rSCAN predicts that FeGe2 [P42/mnm] (remark: doubtful: the gap is so narrow that the bands may be inverted) has an electron band mass of 1.09 m0.

SCC-DFTB+LJ (tight binding) predicts that C10H18 [P2_1/c] (under 0.5 GPa pressure) has an electron band mass of 1.76 m0.

DFT (r2SCAN) predicts that PbHg2Zn2Se5 [R3m] (remark: doubtful: the gap is so narrow that the bands may be inverted) has an electron band mass of 0.06 m0.

HLE16 gives dicalcium germanate [Ama2] (constrained to the Sr2GeO4 lattice) an electron band mass of 0.64 m0.

DFT (PBEsol) predicts that B2CO [I-42d] has an electron band mass of 0.44 m0.

SCAN gives LiAlSe2 [I-42d] an electron band mass of 0.40 m0.

DFT (r2SCAN) predicts that lapieite (CuNiSbS3) has an electron band mass of 0.57 m0.

PBEsol+D3(BJ) gives bismuth thiochloride [Pnma] (constrained to the BiSBr lattice) an electron band mass of 0.45 m0.

DFT (r2SCAN) predicts that Sc3SbIn2F14 [Imm2] (under 5 GPa pressure) has an electron band mass of 3.42 m0.

BLYP predicts that intermetallic LiZrIrSn [F-43m] has an electron band mass of 0.55 m0.

DFT (PBEsol) predicts that Ba2Hf2ZrO8 [C2/m] has an electron band mass of 1.27 m0.

SOGGA gives CsAlSe2 [C2/c] (on the lattice of CsGaSe2) an electron band mass of 0.26 m0.